Formula & Symmetry & Case & Theory & Result \\
\hline
Cd$_2$Hg$_2$Te$_5$Zn & I$\bar{4}$m2 & (001) surface & r²SCAN+rVV10 & E$_{surf}$ 0.23 J m-2 \\
titanium digermanide (TiGe$_2$) & P6$_2$22 & spin-orbit: if heavy & r²SCAN with the coupling to phonons & r2SCAN electronic specific heat coefficient γ, including any spin-orbit correction 4.14 mJ/(mol K²) \\
BeCa$_2$Si$_3$ & P6/mmm & - & DFT (r2SCAN) & theoretical VBM–CBM gap 0.00 eV \\
MgN$_6$Si$_4$ & P2$_1$/m & - & DFT (r2SCAN) & ρ$_{calc}$ 2.39 g/cm3; atomization energy per atom 5.53 eV/atom \\
Cu$_2$O$_4$Th & I4$_1$/a & - & r²SCAN+U & ρ$_{calc}$ 8.42 g/cm3 \\
AlGa$_3$Se$_4$ & P3m1 & - & DFT (r2SCAN) & bulk modulus B 22 GPa \\
actinium nitride (AcN) & P6$_3$mc & temperature: 300, mass of: N, mass: 75.0 & Boltzmann equation in r²SCAN, with N's mass set to 75 & coherence fraction κ$_C$/(κ$_P$ + κ$_C$) at 300 K from r2SCAN BTE calculations with one element's mass modified 1.00 %; four-phonon scattering fraction for heat-carrying modes at 300 K from the Boltzmann transport equation with r2SCAN and an altered atomic mass for one element 4.0 %; phonon mean free path at 50% cumulative lattice thermal conductivity at 300 K (BTE, r2SCAN, one element's mass changed) 29.0 nm; lattice thermal conductivity along the a axis at 300 K from the Boltzmann transport equation in r2SCAN with the atomic mass of one element changed 8.99 W/m-K; b-axis lattice thermal conductivity at 300 K (BTE, r2SCAN) with the atomic mass of one element changed 8.99 W/m-K; κ$_{ph}$ ∥ c (300 K, phonon BTE, DFT-r2SCAN, modified mass for one element) 11.68 W/m-K \\
AuC$_2$Y$_2$ & I4/mmm & - & DFT (r2SCAN) & net spin moment 0.00 μ_B/atom \\